{"formula": "Ti₃HfSi₂C₆", "sg": "No. 156", "xc": "DFT-HSE06", "mean electron mass [electron masses]": 0.78}
{"formula": "BiCaSe₂F", "sg": "No. 129", "xc": "DFT-r2SCAN", "mean electron mass [electron masses]": 0.17}
{"formula": "GeO2", "sg": "P21", "xc": "DFT-HSE06", "mean electron mass [electron masses]": 0.47}
{"formula": "Sc₃Cu₃SiSe₈", "sg": "No. 81", "xc": "DFT-r2SCAN", "mean electron mass [electron masses]": 0.65}
{"formula": "Al₂IrCoBe₈", "sg": "No. 115", "case": "under 1.5 GPa pressure", "xc": "DFT-r2SCAN", "remark": "doubtful", "mean electron mass [electron masses]": 0.37}
{"formula": "TaMg₂N₃", "sg": "No. 64", "xc": "DFT-r2SCAN", "mean electron mass [electron masses]": 0.42}
{"formula": "bismuth scandium oxide", "sg": "No. 161", "xc": "vdW-DF-C09", "mean electron mass [electron masses]": 0.73}
{"formula": "GaAlS₂Se", "sg": "No. 36", "xc": "r2SCAN+D3(BJ)", "remark": "doubtful", "mean electron mass [electron masses]": 0.42}
{"formula": "Ca2NCl", "sg": "R-3m", "xc": "DFT-r2SCAN", "mean electron mass [electron masses]": 0.58}
{"formula": "HfSnTi₂S₈", "sg": "No. 156", "xc": "DFT-HSE06", "mean electron mass [electron masses]": 0.86}
{"formula": "Al₂Ge₂O₇", "sg": "No. 96", "xc": "DFT-PBEsol", "mean electron mass [electron masses]": 0.33}
{"formula": "LiSiNO", "sg": "Pmmn", "xc": "TASK", "mean electron mass [electron masses]": 0.52}
{"formula": "SnCa₃F₂", "sg": "No. 63", "case": "under 1.5 GPa pressure", "xc": "DFT-PBEsol", "remark": "doubtful", "mean electron mass [electron masses]": 0.48}
{"formula": "KBa2BiO5", "sg": "Immm", "case": "-0.5% biaxial strain in the (010) plane", "xc": "DFT-PBEsol", "mean electron mass [electron masses]": 0.72}
{"formula": "C₂H₆S₂", "sg": "No. 19", "case": "+4.5% [100]/[010] shear strain", "xc": "rVV10", "remark": "doubtful: the result may have an error that comes from the set-up or the analysis", "mean electron mass [electron masses]": 1.51}
{"formula": "KNbN2", "sg": "Fd-3m", "xc": "DFT (LDA)", "mean electron mass [electron masses]": 0.45}
{"formula": "SnMg₃SrN₄", "sg": "No. 8", "xc": "MS-PBEl", "mean electron mass [electron masses]": 0.19}
{"formula": "Ga₂CS", "sg": "No. 122", "xc": "HSEsol", "mean electron mass [electron masses]": 0.33}
{"formula": "OsAsSe", "sg": "No. 14", "xc": "DFT-PBEsol", "mean electron mass [electron masses]": 1.44}
{"formula": "MnCoF6", "sg": "R-3", "xc": "DFT-HSE06", "remark": "not the ground state", "mean electron mass [electron masses]": 2.16}
{"formula": "aluminium trichloride", "sg": "No. 14", "case": "under 8 GPa pressure", "xc": "rev-vdW-DF2", "mean electron mass [electron masses]": 0.73}
{"formula": "NiCu2Mn2O6", "sg": "R3", "xc": "DFT-PBEsol", "mean electron mass [electron masses]": 1.36}
{"formula": "La₂STeH₂", "sg": "No. 164", "case": "+2% uniaxial deformation along [1-100]", "xc": "MVS", "mean electron mass [electron masses]": 0.40}
{"formula": "La4PdO7", "sg": "C2/m", "case": "-4.5% uniaxial strain along [100]", "xc": "DFT-r2SCAN", "remark": "doubtful", "mean electron mass [electron masses]": 0.48}
{"formula": "BiYO₂Te", "sg": "No. 11", "xc": "DFT-PBEsol", "mean electron mass [electron masses]": 0.83}
{"formula": "C₁₂H₁₄N₄O₆Zn", "sg": "No. 2", "case": "under 0.5 GPa pressure", "xc": "rVV10", "mean electron mass [electron masses]": 1.82}
{"formula": "C5H8O3S2", "sg": "P21/c", "case": "at 1 GPa", "xc": "rVV10", "mean electron mass [electron masses]": 2.01}
{"formula": "AlRbS₂", "sg": "No. 40", "xc": "DFT-PBEsol", "mean electron mass [electron masses]": 0.36}
{"formula": "Zr₃Ca₄O₁₀", "sg": "No. 139", "case": "under 4 GPa pressure", "xc": "DFT-r2SCAN", "mean electron mass [electron masses]": 0.54}
{"formula": "Rh₃CoP₄S₄", "sg": "No. 146", "xc": "DFT-PBEsol", "mean electron mass [electron masses]": 0.60}
{"formula": "CsGeSbCl₆", "sg": "No. 149", "xc": "DFT-PBEsol", "mean electron mass [electron masses]": 0.80}
{"formula": "MgPb₄SeTe₄", "sg": "No. 139", "xc": "DFT (LDA)", "mean electron mass [electron masses]": 0.16}